crystal & space group & functional & remark & mean electron effective mass [m_e] \\
\hline
ordered BaCuCrTe$_{0.5}$S$_{2.5}$ & Pm, monoclinic & HSE06 & doubtful & 0.70 \\